Computed values

| crystal | symmetry | system | theory | enthalpy of formation [eV atom⁻¹] | experiment |
|---|---|---|---|---|---|
| Cu8GeSi3O16 | #115 | - | r2SCAN+U | -1.63 | - |
| Ni3BaSe4 | #2 | - | r2SCAN | -0.82 | - |
| Fe2P2O7Cl2 | #5 | - | r2SCAN | -1.92 | - |
| PtSiSb2 | #36 | - | r2SCAN+rVV10 | -0.37 | - |
| Mg5Rh6Sb | Immm | - | r2SCAN | -0.60 | - |
| CaZr5C3 | Cm | - | r2SCAN | -0.52 | - |
| Cr5Ge | P-3m1 | - | r2SCAN | 0.02 | - |
| Co15Cr2Sm2 | #166 | - | r2SCAN | 0.03 | - |
| Tm2GeTe4 | #13 | - | r2SCAN+rVV10 | -1.16 | - |
| Mn3SiC | Cmcm | - | r2SCAN | -0.23 | - |
| GeSe3S | #40 | - | r2SCAN+rVV10 | -0.17 | - |
| VO2F | P21/m | no spin | r2SCAN+U | -2.46 | - |
| RuCu2O5 | #71 | - | r2SCAN | -0.70 | - |
| Pd7Ni2Te | #12 | - | PBEsol | -0.08 | - |
| VCuBiO6 | #1 | - | r2SCAN+rVV10 | -1.58 | - |
| BaO | #131 | - | r2SCAN | -2.42 | BaO (Fm-3m): formation enthalpy = -2.89 eV/atom (298 K) |